Q: What does LDA give for the (100) face of Al1 In1 N2 [Pmn21] (9.9 Å thick)?
A: The IP is 5.9 eV.